- one Kr atom on free-standing graphene with a six-atom hole (one ring) whose 6 rim atoms are replaced by O: transition-state theory on r2SCAN+rVV10 (remark: not checked against measurements; rough, by a factor of ten or more; no tunnelling) base-10 logarithm of the membrane-crossing rate per opening in s⁻¹ from the gas phase at 1 bar and 25 °C -5.9, log10(prefactor/s⁻¹) for single-pore barrier crossing from the gas (p = 1 bar, T = 25 °C) 5.6, base-10 logarithm of the membrane-crossing rate per opening in s⁻¹ from the gas phase at 1 bar and 400 °C 0.7, log10(prefactor/s⁻¹) for single-pore barrier crossing from the gas (p = 1 bar, T = 400 °C) 5.7
- one He atom on free-standing pristine monolayer 1T-HfS2: transition-state theory on HSE06-D3(BJ) on r2SCAN+rVV10 geometries (remark: not checked against measurements; bonds of the sheet break open; rough, by a factor of ten or more; no tunnelling) base-10 logarithm of the membrane-crossing rate per opening in s⁻¹ from the gas phase at 1 bar and 25 °C -53.1, base-10 logarithm of the membrane-crossing rate per opening in s⁻¹ from the gas phase at 1 bar and 400 °C -19.8
- CO/porous graphene (one molecule, free-standing sheet, one C6 ring removed, 6 rim atoms with one H each): transition-state theory on HSE06-D3(BJ) on r2SCAN+rVV10 geometries (remark: not checked against measurements; rough, by a factor of ten or more; no tunnelling) base-10 logarithm of the membrane-crossing rate per opening in s⁻¹ from the gas phase at 1 bar and 25 °C -26.7, base-10 logarithm of the membrane-crossing rate per opening in s⁻¹ from the gas phase at 1 bar and 400 °C -9.1
- one Ne atom on free-standing pristine monolayer 1T-PtSe2: transition-state theory on r2SCAN+rVV10 (remark: not checked against measurements; bonds of the sheet break open; may not be converged; rough, by a factor of ten or more; no tunnelling) base-10 logarithm of the membrane-crossing rate per opening in s⁻¹ from the gas phase at 1 bar and 25 °C -88.6, log10(prefactor/s⁻¹) for single-pore barrier crossing from the gas (p = 1 bar, T = 25 °C) 5.9, base-10 logarithm of the membrane-crossing rate per opening in s⁻¹ from the gas phase at 1 bar and 400 °C -35.7, log10(prefactor/s⁻¹) for single-pore barrier crossing from the gas (p = 1 bar, T = 400 °C) 6.2
- one He atom on free-standing monovacancy (V_C) graphene: transition-state theory on RPBE-D3(0) on r2SCAN+rVV10 geometries (remark: not checked against measurements; assumes that the spin changes freely; rough, by a factor of ten or more; no tunnelling) base-10 logarithm of the membrane-crossing rate per opening in s⁻¹ from the gas phase at 1 bar and 25 °C -55.4, base-10 logarithm of the membrane-crossing rate per opening in s⁻¹ from the gas phase at 1 bar and 400 °C -20.9
- one Ar atom on free-standing pristine monolayer h-BN: transition-state theory on rev-vdW-DF2 on r2SCAN+rVV10 geometries (remark: not checked against measurements; bonds of the sheet break open; rough, by a factor of ten or more; no tunnelling) base-10 logarithm of the membrane-crossing rate per opening in s⁻¹ from the gas phase at 1 bar and 25 °C -213.2, base-10 logarithm of the membrane-crossing rate per opening in s⁻¹ from the gas phase at 1 bar and 400 °C -91.2
- one Ne atom on free-standing graphene with a ten-atom hole (two fused rings) whose 8 rim atoms each carry one H: transition-state theory on RPBE-D3(0) on r2SCAN+rVV10 geometries (remark: not checked against measurements; rough, by a factor of ten or more; no tunnelling) base-10 logarithm of the membrane-crossing rate per opening in s⁻¹ from the gas phase at 1 bar and 25 °C 7.9, base-10 logarithm of the membrane-crossing rate per opening in s⁻¹ from the gas phase at 1 bar and 400 °C 7.6
- one He atom on free-standing monolayer h-BN with a triangular nine-atom hole (six B and three N) whose 9 rim atoms each carry one H: transition-state theory on r2SCAN+rVV10 (remark: not checked against measurements; rough, by a factor of ten or more; no tunnelling) base-10 logarithm of the membrane-crossing rate per opening in s⁻¹ from the gas phase at 1 bar and 25 °C 7.5, log10(prefactor/s⁻¹) for single-pore barrier crossing from the gas (p = 1 bar, T = 25 °C) 7.8, base-10 logarithm of the membrane-crossing rate per opening in s⁻¹ from the gas phase at 1 bar and 400 °C 7.8, log10(prefactor/s⁻¹) for single-pore barrier crossing from the gas (p = 1 bar, T = 400 °C) 8.0
- one CH4 molecule on free-standing monolayer h-BN with a ten-atom hole (two fused rings) whose 8 rim atoms each carry one H, the relaxed defect's two sides differ, and one is called the upper: transition-state theory on r2SCAN+rVV10 (remark: not checked against measurements; rough, by a factor of ten or more; no tunnelling) base-10 logarithm of the membrane-crossing rate per opening in s⁻¹ from the gas phase at 1 bar and 25 °C -1.0, log10(prefactor/s⁻¹) for single-pore barrier crossing from the gas (p = 1 bar, T = 25 °C) 5.1, base-10 logarithm of the membrane-crossing rate per opening in s⁻¹ from the gas phase at 1 bar and 400 °C 3.3, log10(prefactor/s⁻¹) for single-pore barrier crossing from the gas (p = 1 bar, T = 400 °C) 5.9
- atomic neon (one atom) on a pristine freestanding monolayer h-BN nanosheet: transition-state theory on r2SCAN+rVV10 (remark: not checked against measurements; bonds of the sheet break open; rough, by a factor of ten or more; no tunnelling) base-10 logarithm of the membrane-crossing rate per opening in s⁻¹ from the gas phase at 1 bar and 25 °C -197.4, log10(prefactor/s⁻¹) for single-pore barrier crossing from the gas (p = 1 bar, T = 25 °C) 5.3, base-10 logarithm of the membrane-crossing rate per opening in s⁻¹ from the gas phase at 1 bar and 400 °C -84.1, log10(prefactor/s⁻¹) for single-pore barrier crossing from the gas (p = 1 bar, T = 400 °C) 5.6
- one He atom on free-standing pristine hexagonal bilayer SiO2: transition-state theory on r2SCAN+rVV10 (remark: not checked against measurements; rough, by a factor of ten or more; no tunnelling) base-10 logarithm of the membrane-crossing rate per opening in s⁻¹ from the gas phase at 1 bar and 25 °C 5.8, log10(prefactor/s⁻¹) for single-pore barrier crossing from the gas (p = 1 bar, T = 25 °C) 7.0, base-10 logarithm of the membrane-crossing rate per opening in s⁻¹ from the gas phase at 1 bar and 400 °C 6.7, log10(prefactor/s⁻¹) for single-pore barrier crossing from the gas (p = 1 bar, T = 400 °C) 7.2
- lone Br atom on a substrate-free monolayer of hexagonal BN with one vacant N site, the relaxed defect's two sides differ, and one is called the upper: transition-state theory on HSE06-D3(BJ) on r2SCAN+rVV10 geometries (remark: not checked against measurements; the atom probably desorbs more easily than it passes; assumes that the spin changes freely; rough, by a factor of ten or more; no tunnelling) log10 of the rate of crossing the barrier through the sheet in s⁻¹ (from where it lands from above, 25 °C) -99.6, log10 of the rate of crossing the barrier through the sheet in s⁻¹ (from where it lands from above, 400 °C) -37.7
- one Kr atom on free-standing monolayer h-BN with a six-atom hole (one ring) whose 6 rim atoms each carry one H: transition-state theory on HSE06-D3(BJ) on r2SCAN+rVV10 geometries (remark: not checked against measurements; rough, by a factor of ten or more; no tunnelling) base-10 logarithm of the membrane-crossing rate per opening in s⁻¹ from the gas phase at 1 bar and 25 °C -32.3, base-10 logarithm of the membrane-crossing rate per opening in s⁻¹ from the gas phase at 1 bar and 400 °C -11.0
- one He atom on free-standing monolayer 1H-MoS2 with two neighbouring S vacancies in the upper face: transition-state theory on rev-vdW-DF2 on r2SCAN+rVV10 geometries (remark: not checked against measurements; rough, by a factor of ten or more; no tunnelling) base-10 logarithm of the membrane-crossing rate per opening in s⁻¹ from the gas phase at 1 bar and 25 °C -79.8, base-10 logarithm of the membrane-crossing rate per opening in s⁻¹ from the gas phase at 1 bar and 400 °C -31.7
- one C atom on free-standing monolayer 1H-WS2 with one S vacancy in the upper face: transition-state theory on rev-vdW-DF2 on r2SCAN+rVV10 geometries (remark: not checked against measurements; bonds of the sheet break open; only between two bound sites, not for getting free; rough, by a factor of ten or more; no tunnelling) log10 of the rate of crossing the barrier through the sheet in s⁻¹ (from where it lands from above, 25 °C) -72.1, log10 of the rate of crossing the barrier through the sheet in s⁻¹ (from where it lands from above, 400 °C) -24.6
- single O2 molecule on pristine free-standing 2D SiO2 (hexagonal bilayer): transition-state theory on r2SCAN+rVV10 (remark: not checked against measurements; rough, by a factor of ten or more; no tunnelling) base-10 logarithm of the membrane-crossing rate per opening in s⁻¹ from the gas phase at 1 bar and 25 °C -0.5, log10(prefactor/s⁻¹) for single-pore barrier crossing from the gas (p = 1 bar, T = 25 °C) 4.1, base-10 logarithm of the membrane-crossing rate per opening in s⁻¹ from the gas phase at 1 bar and 400 °C 2.6, log10(prefactor/s⁻¹) for single-pore barrier crossing from the gas (p = 1 bar, T = 400 °C) 4.6